According to PBEsol, FeRu3Si4 (Im-3m) has a Hill-averaged shear modulus G_H of 116.9 GPa, a Hill-averaged Young's modulus of 306.5 GPa, a highest Gamma-point phonon wavenumber of the calculated cell of 361.9 cm-1, an excess enthalpy over a mechanical mixture of Pm-3m FeSi and Pm-3m RuSi of 46.30 meV per atom, a Poisson's ratio from the Hill-averaged bulk and shear moduli of 0.311 and an aggregate compressional wave velocity V_P of 7.205 km/s.

At the PET-MAD-S 1.6 (machine-learned potential) level, HfIn2 (P4/mmm, #123) shows a Hill-averaged shear modulus G_H of 32.11 GPa, a Hill-averaged Young's modulus of 84.33 GPa, an elastic constant C11 of 129.7 GPa, an elastic constant C12 of 26.62 GPa, an elastic constant C13 of 50.68 GPa and an elastic constant C33 of 178.6 GPa.

At the rVV10 level, AsSeBr (P21/m) shows a Hill-averaged shear modulus G_H of 12.23 GPa, a Hill-averaged Young's modulus of 31.74 GPa, a Poisson's ratio from the Hill-averaged bulk and shear moduli of 0.298 and a direction-averaged hole mass m_h (harmonic mean) of 1.010 m₀.

According to PBEsol, Rb2GaScO4 (P2/m, #10) has a Hill-averaged shear modulus G_H of 56.89 GPa, a Hill-averaged Young's modulus of 145.2 GPa, a Poisson's ratio from the Hill-averaged bulk and shear moduli of 0.276, an aggregate compressional wave velocity V_P of 5.895 km/s and a polycrystalline shear wave velocity of 3.278 km/s.